Formula	System	Theory	Remark	Shortest pseudocubic lattice parameter [Å]	Intermediate edge length of the pseudocubic cell [Å]	Largest pseudocubic lattice parameter [Å]
centrosymmetric tetragonal P42/nmc ZrO<sub>2</sub> with S on 1.56% of the anion positions	Zr<sub>32</sub>O<sub>63</sub>S supercell, zero stress	HSE06	not checked against measurements; the tetragonal cell is distorted, and is tetragonal only on average	5.116	5.120	5.270